InZnAsSe(11-20) slab (R3m, no. 160), 16.7 Å thin film; HSE06 hybrid DFT; E_vac − E_CBM 4.03 eV
NiCO5 (P1), sheet, 1 layer; HSE06 hybrid DFT (remark: doubtful: the run may have ended in a false, metastable or unconverged electronic or spin state); ionisation energy 6.61 eV
VNb3Te8 (R-3m, no. 166), sheet, thickness of 2 layers; HSE06+D3(BJ) (remark: not the ground state); magnetization M 0.24 Bohr magnetons per atom
ordered Hf0.5Ti0.5S0.5Se1.5 (C2/m, no. 12), sheet, thickness 1 layer; rVV10; energy of cleavage 0.41 J/m²
Pt3Co3Ti2 (R-3m, no. 166); DFT (PBEsol); magnetization M 0.33 Bohr magnetons per atom
PdPt2Fe3(101) slab (P4/mmm, no. 123), 10.4 Å thin film; HISS; magnetization M 1.84 Bohr magnetons per atom
TiZr2Ge2 (P4/mbm, no. 127), neutral vacancy on the Zr sublattice, cell size N_atoms = 30; WC; DOS near E_F (about ±0.4 eV) 0.857 states/eV per atom
Hg2SnCs2Te4(010) slab (C2/m, no. 12), 9.4 Å thin film; WC; computed min. direct gap 0.833 eV
HgPb7Te8 (Pmmm, no. 47), substitutional Se on the Te site (site 1 of 5), site fraction 1/16; optB86b-vdW (remark: doubtful: it includes the strain energy of another functional's geometry); ΔE_sub -0.29 eV
ordered SnS1.5Se0.25Te0.25 (P3m1, no. 156), substitutional Ta on the Sn site (site 4 of 4), site fraction 1/16; OFR2 (remark: doubtful: it includes the strain energy of another functional's geometry); ΔE_sub -1.40 eV
Mn2Co3Ge (P-3m1), (10-10) surface, 3.5 Å film; r2SCAN meta-GGA (remark: doubtful: it includes the strain energy of another functional's geometry); surface formation energy 2.25 J/m²
Zn6Cu5Pd(010) slab (Cmmm, no. 65), 17.2 Å thin film; HSE06 hybrid DFT; DOS near E_F (about ±0.2 eV) 0.257 states/eV per atom
GaV8C4 (P-1, no. 2), neutral vacancy on the vanadium sublattice (site 2 of 4), cell size N_atoms = 26; HSE06 hybrid DFT; DOS near E_F (about ±0.4 eV) 0.391 states/eV per atom
Ga2ZnSe2S2 (P-42m, no. 111); r2SCAN meta-GGA; modulus of rigidity (Hill average) 32.21 GPa; Young's modulus E in the Hill approximation 80.89 GPa; elastic stiffness constant C11 84.27 GPa; elastic stiffness constant C12 50.05 GPa; elastic stiffness constant C13 38.26 GPa; elastic stiffness constant C33 77.58 GPa
IrLaSb(10-10) slab (P-62m, no. 189), 19.4 Å thin film; MACE-MPA-0 (machine-learned potential); surface formation energy 0.90 J/m²
FeK2O6I (Fm-3m, no. 225), neutral vacancy on the Fe sublattice, vs. pure elements, 40 atoms/cell; DFT-LDA (remark: not the ground state; doubtful: it includes the strain energy of another functional's geometry); defect formation enthalpy ΔH_f 6.04 eV
MgCd2Zn2Se5 (R3m); optPBE-vdW (remark: doubtful: it includes the strain energy of another functional's geometry); E_f -0.77 eV/atom
AlPd4Ca2Ge3 (P-4m2, no. 115), neutral Pd interstitial, vs. pure elements, 30 atoms/cell; r²SCAN+SOC (remark: doubtful: it includes the strain energy of another functional's geometry); defect formation enthalpy ΔH_f 0.80 eV
LiF2H (P63/mmc); mBJ; computed widest band gap in the vicinity of the Fermi level 12.50 eV; computed HOMO-LUMO gap 12.50 eV
Sn3In5 (P4/mmm, no. 123); HSE06 hybrid DFT; E_f 0.06 eV/atom
BiLi3O4 (P2/c, no. 13), substitutional F on the O site (6-fold site), x_F = 4.17%; r2SCAN meta-GGA; total magnetization of the cell 1 μ_B; largest local magnetic moment (spin contribution) 0.232 μ_B
Sc6CN2, (100) film, about 14 Å thick (on the ordered crystal's own axes), with Ga for the outermost Sc; HSE06 hybrid DFT; DOS near E_F (about ±0.2 eV) 0.288 states/eV per atom
AlTi8C4 (I4/m, no. 87); r2SCAN meta-GGA; lattice parameter along the a axis 10.59 Å; cell parameter along the c axis 3.114 Å
CdRb2Cl2Br2 (I4/mmm, no. 139), neutral Cu interstitial, vs. pure elements, 35 atoms/cell; MACE-MPA-0 (machine-learned potential); defect formation enthalpy ΔH_f 1.16 eV
La2AuGe (P4/mmm), neutral Ge vacancy, 32-atom cell; DFT (PBEsol); mean outward relaxation of the nearest neighbours around the defect 0.045 Å; largest displacement of a host atom 0.144 Å
Fe2Rh3Cu (P-3m1); r2SCAN meta-GGA; bulk elastic modulus 215 GPa
Ga3Nb5(101) slab (I4/mcm, no. 140), 6.8 Å thin film; HSE06 hybrid DFT; DOS near E_F (about ±0.2 eV) 0.573 states/eV per atom
NbTiSi(10-10) slab (P-62m, no. 189), 5.9 Å thin film; r²SCAN+D3(BJ); vacuum work function 3.93 eV
YNa2KBr5Cl (P1, no. 1); vdW-DF-C09 (remark: doubtful); average electron effective mass 4.07 mₑ
Ga2Os(001) slab (Fddd, no. 70), 8.7 Å thin film; HSE06 hybrid DFT (remark: doubtful: the k-mesh, or the interpolation on it, may be too coarse); vacuum work function 4.46 eV
Pd3Fe(11-20) slab (R-3m, no. 166), 5.4 Å thin film; HSE06 hybrid DFT (remark: doubtful: the cells may be in different spin or electronic states, so their differences needn't come from the stated change); DOS near E_F (about ±0.2 eV) 0.416 states/eV per atom; spin polarisation near the Fermi level -47.42 %; largest local magnetic moment (spin contribution) 3.487 μ_B
PuCs2O2Br4 (C2/m, no. 12); DFT (PBEsol); lattice parameter along the a axis 12.19 Å; lattice constant b 7.896 Å; cell parameter along the c axis 6.079 Å; crystallographic density D_x 4.989 g/cm^3; mean nearest-neighbor separation 2.584 Å; β angle of the conventional unit cell 101.5 deg